DFT results

| formula | case | method | remark | mean energy of the majority-spin Tc d level in the conduction band (above the valence band edge) [eV] | bottom of the majority-spin Tc d level in the conduction band (above the valence band edge) [eV] | top of the majority-spin Tc d level in the conduction band (above the valence band edge) [eV] | filling of the majority-spin Tc d level in the conduction band [%] | share on Tc of the majority-spin Tc d level in the conduction band [%] |
|---|---|---|---|---|---|---|---|---|
| Tc-substituted 2H-WSe2 (P63/mmc, 4.17% of W replaced, N_Tc = 6.7×10²⁰ cm⁻³) | bulk van der Waals crystal, ordered neutral dopants, lattice fixed at undoped-host r2SCAN+rVV10 values, mm2 (C2v) site, without spin-orbit coupling | r²SCAN on r²SCAN+rVV10 geometries | not checked against measurements; another form is close in energy, and other methods may prefer it | 1.67 | 1.28 | 2.20 | 0.0 | 32 |